Q: What does r2SCAN meta-GGA give for Sc on Si's site next to Si on C's site in 4H-SiC (space group P63mc)?
A: The E(d = 3.15 Å) − E(nearest pair) for q = -1 (lowest found) is -1.02 eV, the E(d = 3.61 Å) − E(nearest pair) for q = -1 (lowest found) is -0.45 eV and the E(d = 4.4 Å) − E(nearest pair) for q = -1 (lowest found) is -0.22 eV.

Task: estimate the r2SCAN meta-GGA result for a defect pair of Zr-site Ti and Zr-site Mg in monoclinic zirconia.
Answer: E(d = 4.56 Å) − E(nearest pair) for q = -2 (lowest found) 0.17 eV